DFT results

Formula  Space group  Case  Method  Remark  Substitution energy [eV]
LiCa2Tl  Fm-3m  Ge substituting for Tl, 1 in 8  GGA-PBEsol  -  -0.41
WMoSSe3  Cm  Sb substituting for S (next to 1 Mo and 2 W), 1 in 4  DFT-LDA  doubtful: it includes the strain energy of another functional's geometry  2.64
ordered Ga0.5Al0.5Sb  R3m  Ge substituting for Ga, 1/7 substitution  PET-OMat-S (machine-learned potential)  -  0.76
MoSi2-type Cr2Al  -  Sn substituting for Al, 1/9 substitution  GGA-PBE  -  1.12
Ge3Si  P3m1  In substituting for Ge (site 2 of 6), 1 in 24  DFT-LDA  -  1.01
TaMoS3Se  P3m1  P substituting for S (site 1 of 3), 1 in 12  DFT-LDA  doubtful: it includes the strain energy of another functional's geometry  2.24
ordered SnGe0.5Si1.5N4  Pm  Al substituting for Si (site 3 of 3), 1/6 substitution  GGA-PBE  -  0.79
TiS2  -  As substituting for S in a sheet, 1 in 24  GGA-PBE  -  2.04